formula; space group; theory; cell volume per atom [Å³ per atom]
tetragonal Ca3La2Fe2Nb2As2N6S; I4/mmm, no. 139; GGA-PBEsol; 16